First-principles data

The (110) surface of NaNO2 in Imm2 (14.8 Å film) was studied in DFT-PBEsol, where its ionization potential equals 5.7 eV.
Within DFT-HSE06, the AlGaAsSb(11-20) surface in P3m1, No. 156 (6.3 Å film) is found to have an ionization potential of 5.5 eV.
Within DFT-PBE, the Ga3PAsSb(11-20) surface in P3m1, No. 156 (4.0 Å film) is found to have an ionization potential of 5.1 eV.
Within HSE06@PBE, the GaLiS2(110) surface in Pna21, No. 33 (10.1 Å film) is found to have an ionization potential of 6.0 eV.